Calculated properties

formula; symmetry; case; method; remark; calculated band gap [eV]
AlCd₂AgSe₄; No. 82; pressure: 2 GPa; r2SCAN meta-GGA; -; 1.29
CuScSSe; No. 156; -; HSE03; -; 1.52
AgLaBaS₃; No. 63; +1.5% [001] uniaxial strain; DD-RSH-CAM; -; 3.19
Ir₅Re; No. 65; (001) in-plane biaxial strain of +3%, no out-of-plane cell relaxation; HSEsol; -; 0.00
Ga₄HgP₄Se; No. 160; cell parameters taken from HgGa₄As₄Se; PBEsol+D3(BJ); doubtful: the gap is so narrow that the bands may be crossed or inverted; 0.14
AlCu₂Ta; No. 123; cell parameters taken from TaCo₂Al; MS2; -; 0.00
K2Ca2SbBi; P4mm; -; SCAN; -; 1.62
LaCuGa2Al; Imm2; on the lattice of LaPtGa2Al; HISS+SOC; -; 0.00
Zn2SnTe4; P-42m; -; HISS+SOC; -; 0.56
TaVS5; P-1; -; DFT (PBEsol); -; 0.00
trigonal silver dicyanamide; -; sheared by +6.75% between the [0001] and [11-20] axes; HISS; -; 4.92
GaIn₂NSb₂; No. 156; biaxial ε_∥ = -1.5%, (11-20) plane; OFR2; -; 0.00
PbRb₂Sb₂; No. 72; cell parameters taken from Cs₂PbSb₂; HISS; -; 1.06
SnMoTe4; Pmmn; -; r2SCAN+rVV10; -; 0.00
In2Ga2PSb3; P3m1; -0.8% uniaxial strain along [0001]; HSE06 hybrid DFT; -; 0.00
AuAgLaSi₂; No. 22; -; r2SCAN+SOC; -; 0.00
AuCs₂As; No. 63; pressure: 8 GPa; PBEsol+D3+SOC; -; 0.30
niobium gallium carbide MAX phase; -; biaxial ε_∥ = +2.4%, (11-20) plane; r2SCAN meta-GGA; -; 0.00
HgPbS₂; No. 164; -; revTPSS; -; 0.00
TlSbF₄; No. 5; biaxial ε_∥ = +1%, (001) plane; HSE06 hybrid DFT; -; 5.45
Hf3TeSe2H3I3; Cm; -; r2SCAN+D3(BJ); -; 1.93
C2H2O4; P21/c; at 2 GPa; HSE06+D3(BJ); -; 4.99
CoKSe₂; No. 166; -; HSE06 hybrid DFT; -; 1.48
Ga₂InAlS₄Se₂; No. 1; +1.6% [010] uniaxial strain; DD-RSH-CAM; -; 2.10